Computed values

Crystal, Space group, Case, Theory, E_form [eV atom⁻¹], observed
KGeBr3, No. 198, -, r²SCAN+rVV10, -1.13, -
CsHgCl3, No. 123, -, hybrid DFT (HSE06), -1.30, -
Eu2VO4, No. 139, -, DFT (r2SCAN), -3.13, -
Ca2C6S, R-3m, -, r²SCAN+rVV10, -0.56, -
LiAgNiF6, No. 102, -, r²SCANh, -2.08, -
NaLi3(SO4)2, C2/m, -, hybrid DFT (HSE06), -1.91, -
Li2AgSb, No. 216, -, DFT-PBE, -0.46, -
Er2Re3Si3, No. 87, -, DFT (r2SCAN), -0.37, -
NiAuSnBi, P21/m, no spin, DFT (r2SCAN), -0.10, -
Na2AuTl, No. 63, no spin, DFT (r2SCAN), -0.20, -
LiAl2SbO6, No. 146, -, DFT (r2SCAN), -2.52, -
ScMoNi6, Pmm2, -, DFT (r2SCAN), -0.20, -
Na7(CO3)2F3, No. 174, -, DFT (r2SCAN), -2.19, -
Ta4Mo5, No. 164, -, DFT (r2SCAN), -0.20, -
LiB2O2N, No. 9, -, DFT (r2SCAN), -2.01, -
LaSBr, P21/c, -, r²SCAN+rVV10, -2.44, -
Cs2Al2O(AsO4)2, P-1, -, hybrid DFT (HSE06), -2.14, -
SiTeS, I212121, -, DFT (r2SCAN), -0.38, -
ordered AgTe0.5S1.5, No. 185, -, r²SCAN+rVV10, -0.03, -
LaF3, No. 194, -, PBE0, -4.37, LaF3 (P-3c1): formation enthalpy -421 kcal/mol (298 K)
CdFeO3, Pnma, -, r²SCAN+U, -1.31, -
Sc8Ru3Rh3Si2, No. 221, -, DFT (r2SCAN), -0.80, -
Y3Fe2S8, No. 166, -, DFT (r2SCAN), -1.40, -
Hg3TaF6, No. 162, -, r²SCAN+rVV10, -2.43, -